formula & symmetry & case & functional & remark & result \\
\hline
La1 P2 Ru2 & I4/mmm & r2SCAN-relaxed structure & LAK + Boltzmann transport with a constant mean free path & not checked against measurements & transverse orbital magnetoresistance Δρ/ρ (averaged over three axes, with field times mean free path at 100 T nm) 0.34 %; transverse orbital magnetoresistance Δρ/ρ (averaged over three axes, with field times mean free path at 1000 T nm) 15 %; longitudinal orbital magnetoresistance Δρ/ρ (averaged over three axes, with field times mean free path at 100 T nm) 0.15 %; longitudinal orbital magnetoresistance Δρ/ρ (averaged over three axes, with field times mean free path at 1000 T nm) 7.6 % \\
atomic Cl adsorbed on a free monolayer of h-BN & - & 0.74 adsorbates per nm² & ωB97M-V//r2SCAN+rVV10 & not checked against measurements & adsorption energy (negative if bound) -0.37 eV; adsorption energy (against half a free Cl2 molecule) 0.88 eV \\
the gas-phase dissociative electron attachment e⁻ + Zn(OiPr)2 → Zn(OiPr)⁻ + OiPr & - & - & r2SCAN-D4//ωB97X-D3(BJ) & not checked against measurements & thermochemical threshold energy at 0 K 1.86 eV \\
clean GaN (10-10) & - & reaction NH2N(CH3)2(g) → NH2* + N(CH3)2* (dissociative adsorption; NH2 goes to the N atom and N(CH3)2 to the Ga atom) at two top atoms that surface each other across a trough (bare Ga and bare N), surface supercell of 1.32 nm² & r2SCAN+rVV10 & - & length of the new N-N bond in the product 1.50 Å; length of the new N-Ga bond in the product 1.90 Å \\
clean (0001) facet of Ru & - & reaction [C6H15O3Si]* + Ru(dmbd)(CO)3 → [C6H15O3Si]Ru(dmbd)(CO)2* + CO (Ru(dmbd)(CO)3 = tricarbonyl(2,3-dimethylbutadiene)ruthenium) at a full inhibitor layer of trimethoxy(propyl)silane (bound by Si(nPr)(OMe)3 → SiC6H15O3* + ½ H2; 1.9 per nm²), at a gas pressure of 10 Pa, in a 1.57 nm² simulation cell & transition-state theory on optB88-vdW//r2SCAN+rVV10 & not checked against measurements; with estimated vibrations & log10 of the rate constant of the reaction from the adsorbed state in s⁻¹ (250 °C) -3.7 \\
bare NiAl(110) surface & - & surface Ni atom (bonded to 6 Al and 3 Ni, and to O of the adsorbate; 0.2 Å below the adsorbate-free surface's top heavy atom; one of 2 alike) beside intact adsorbed O3, adsorbate coverage of 1.08 per nm² & RPBE ΔSCF on r2SCAN+rVV10 geometries & its lab check passed, but had no case like this; at best metastable, as a reacted form is lower & core-level Ni 2p3/2 binding energy (from the Fermi level, calibrated to one measured line) 852.49 eV; core-level Ni 2p3/2 binding-energy shift (relative to the substrate's own line) -0.38 eV \\
GaP & F-43m & Cd on Ga's site at the intrinsic stacking fault on (111), charge -1, relative to its site in the bulk on the polar fault's lower-energy side & HSE06 on r2SCAN geometries (VASP) & not checked against measurements; uncertain by about 0.005 eV from the potential step across the fault & site energy (0.4 Å from the fault's middle towards the cation face, in hexagonal stacking) -0.044 eV; site energy (2.8 Å from the fault's middle towards the anion face, in hexagonal stacking) -0.028 eV \\
4H-SiC & P63mc & complex of a C-on-Si antisite and substitutional Ge on the Si site, 4H polytype, charge 0, Cs symmetry, local vibrational mode: the 3rd highest of 4, in a phonon gap & r2SCAN meta-GGA & its lab check passed, but had no case like this & isotope shift of the harmonic wavenumber (¹³C in place of ¹²C at the defect's C) -3.1 cm-1 \\
H_i in amorphous InGaZnO4 with a low mass density of 5.24 g/cm³ & - & independent structural model 4 with 168 atoms & HSE06 hybrid DFT & a learned potential made the glass; not checked against measurements; the RPA puts such levels lower in energy & transition level below conduction band (+1/-1, between each charge's most stable site, counting only the hydride at -1) -0.68 eV; transition level below conduction band (+1/-1, between each charge's most stable site) -0.28 eV \\
the reaction RhCp(CO)2* → Rh(CO)2* + (Cp)* on Rh(211) & - & - & optB88-vdW//rev-vdW-DF2 & the same calculation in rev-vdW-DF2 missed its lab check; a bond is so stretched that an adsorbate may be little more than its pieces; it probably has a faster way to split; no saddle was found on the path & energy of the proposed path's top above the adsorbed reactant 0.23 eV \\
L12 TaRh3 & Pm-3m & - & TASK & not checked against measurements & Fermi surface area summed over both spins 32.1 Å⁻²; mean Fermi velocity 6.66 ×10⁵ m/s; density of states at the Fermi level 0.477 states/(eV atom) \\
α-quartz SiO2 & P3221 & F on O's site, net spin 0 μB at charge +1 and 1 μB at charge 0 & DD-r2SCAN & one charge is never the lowest (negative U); one vibration describes it poorly; from an extrapolated curve; such values missed their lab check & Huang Rhys factor (charge 0, from the geometry of charge +1) 92 \\
one F atom replacing one O atom in amorphous In-Zn oxide (In:Zn atomic ratio 1:5) & - & O site whose first shell was Zn (2.02, 2.04, 2.05 Å) and In (2.30 Å), electron chemical potential at the CBM, atomic chemical potentials set by ½F2 and ½O2 & HSE06 (relaxed in HSE06) & a learned potential made the glass; not checked against measurements; one site in one model & formation energy (charge +1) -1.01 eV \\
gas-phase reaction La(NEtMe)3 + H2O → La(NEtMe)2(OH) + HNEtMe & - & - & PBE0-D3(BJ) & not checked against measurements & reaction enthalpy at 298 K -69.9 kJ/mol; reaction entropy at 298 K and 1 bar 47 J/(mol K) \\
gaseous MoH2Cl3⁻ & - & anion of: trichlorodihydridomolybdenum & ωB97M-V//ωB97X-D3(BJ) & - & ground-state spin multiplicity 3 \\
F3 Mo1 & R-3c & - & r2SCAN+rVV10//rev-vdW-DF2 & not checked against measurements; has imaginary modes; open d shells are described poorly without a U & harmonic free energy of formation at 200 °C (from solid Mo and F2 gas at 1 bar) -2.319 eV/atom; harmonic free energy of formation at 300 °C (from solid Mo and F2 gas at 1 bar) -2.262 eV/atom; harmonic free energy of formation at 400 °C (from solid Mo and F2 gas at 1 bar) -2.206 eV/atom \\
free-standing (101) slab of polar orthorhombic (Pca21) ZrO2 with 8 cation layers & - & top and bottom surfaces each with 5 adsorbed H2O per 37 Å² cell, polar direction c & PBEsol on r2SCAN+rVV10 geometries & not checked against measurements & energy of the crystal that it was cut from relative to the bulk monoclinic (P21/c) phase 52.3 meV per cation \\
CH2OH* dissociation to HCHO* + H* over the hexagonal MoSi2(10-11) surface with Si termination & - & - & harmonic transition-state theory on optB88-vdW//rev-vdW-DF2 & the same calculation in rev-vdW-DF2 missed its lab check on barriers & log10 of the backward rate constant in s⁻¹ (300 °C, per site at unit coverages) -0.6 \\
gas-phase dissociative ionization e⁻ + ZnEt2(OH2) → ZnEt2 + H2O⁺ + 2 e⁻ & - & - & ωB97M-V//ωB97X-D3(BJ) & not checked against measurements & thermochemical threshold energy at 0 K 12.71 eV \\
the gas-phase dissociative electron attachment e⁻ + ZnEt(OtBu) → ZnEt⁻ + OtBu & - & - & r2SCAN-D4//ωB97X-D3(BJ) & not checked against measurements & thermochemical threshold energy at 0 K 2.94 eV \\
a-In–Ga–Zn–O with cation ratio In:Ga:Zn = 1:1:4 & - & O atom (bonded to 1 In and 3 Zn; 2.65 Å from the defect) at interstitial H (charge -1; as a hydroxyl; nearest metals Ga at 2.5 Å, Zn at 2.6 Å, Zn at 2.6 Å, In at 2.6 Å and Zn at 2.7 Å) & r2SCAN meta-GGA & not checked against measurements; a learned potential made the glass; it may ionize in a larger cell; metals trap two of the electrons, and in HSE06 such forms are almost never as stable as charge +1; without the cell's charged background, about 0.2 eV higher per unit of positive charge; with the core hole its sign may differ & initial-state O 1s binding-energy shift (relative to its element's mean in the defect-free film) 0.09 eV; initial-state O 1s binding-energy shift (relative to the same atom without the defect) -0.14 eV \\
surface decomposition of HCN* to CN* + H* on the Al termination of RuAl(100) & - & - & rev-vdW-DF2 & the saddle has no imaginary mode on a rigid slab & C-H distance in the transition state (breaking bond) 2.52 Å; net Bader charge on the adsorbate in the transition state -2.46 e; zero-point correction to the forward barrier -0.16 eV \\
gas-phase ion-pair formation e⁻ + Bi(NMe2)2 → Bi(NMe2)⁺ + NMe2⁻ + e⁻ & - & - & CCSD(T)//ωB97X-D3(BJ) & not checked against measurements; spin-contaminated & thermochemical threshold energy at 0 K 7.73 eV \\
aqueous [Hf(C3H2O4)(H2O)6]²⁺ & - & square antiprismatic, singlet, ligand bound by 2 carboxyl O; ligand, in any protonation state: malonate & ωB97M-V/SMD//B3LYP-D4 with no outer waters & - & HOMO energy -10.309 eV; LUMO energy (may be a diffuse state) 0.320 eV; continuum solvation energy -1144.8 kJ/mol; dipole moment (about the center of mass) 28.84 D \\